Simulation summary

Ca2IrO4 (space group Cmmm, No. 65) | DFT (PBEsol) | bulk modulus 108 GPa
Ni2Se2Y7 (space group Imm2, No. 44) | PET-OMat-S (machine-learned potential) | bulk modulus 61 GPa
AgRuScY (space group P4mm, No. 99) | DFT (PBEsol) | bulk modulus 101 GPa
InS6Sc3 (space group R3, No. 146) | DFT (PBEsol) | bulk modulus 85 GPa
Y2NO (space group R-3m) | SevenNet-0 (machine-learned potential) | bulk modulus 159 GPa
Cd5S2Te3 (space group Imm2, No. 44) | DFT (PBEsol) | bulk modulus 47 GPa
CuNi2Pd2 (space group Cmcm, No. 63) | EAM (force field) | bulk modulus 141 GPa
B1 LaTe | DFT (PBEsol) | bulk modulus 62 GPa; vs measured: bulk modulus 60.6 GPa
Ba2Cr2Cu2S5Te (space group Pm, No. 6) | SevenNet-0 (machine-learned potential) | bulk modulus 54 GPa
PtTaZn2 (space group P4mm, No. 99) | PET-OMat-S (machine-learned potential) | bulk modulus 140 GPa
Mg2P4PbSi (space group I-4, No. 82) | DFT-LDA | bulk modulus 67 GPa
Ca4LiNa3Sn4Tl4 (space group P-43m, No. 215) | DFT (PBEsol) | bulk modulus 32 GPa